Formula	Space group	Case	Functional	Result
Nb3Ta2Ti	P4/mmm, #123	[110] axis strained by +3%, remaining dimensions unchanged	OFR2	density of states within about 0.2 eV of the Fermi level 1.707 states/eV per atom; energy relative to the unstrained cell 9.694 meV/atom; uniaxial stress, positive in tension 5.997 GPa
BiTe4Tl3	I4/mmm, #139	-	r²SCAN+SOC	density of states within about 0.2 eV of the Fermi level 0.499 states/eV per atom
NbIrCo	P63/mmc	+2.4% uniaxial strain along [11-20]	LDA (VWN)	density of states within about 0.2 eV of the Fermi level 0.806 states/eV per atom
Ru2Y2Zn	Immm, #71	shear strain of +1.2% between the [010] and [100] directions	PBEsol	density of states within about 0.2 eV of the Fermi level 0.847 states/eV per atom; energy relative to the unstrained cell 0.381 meV/atom; shear stress 0.535 GPa